Calculated properties

We ran r2SCAN+U on orthorhombic Ca1 F6 Rb1 Ti1 (space group Imma) and found that its electron density of states mass is 11 m_e, its effective density of conduction states at 300 K is 9.4e+20 per cm³, its distance to the next conduction band of its spin is 0.10 eV, its distance to the conduction bottom of the other spin is 0.59 eV, its hole density of states mass is 25 m_e and its effective density of valence states at 300 K is 3.1e+21 per cm³.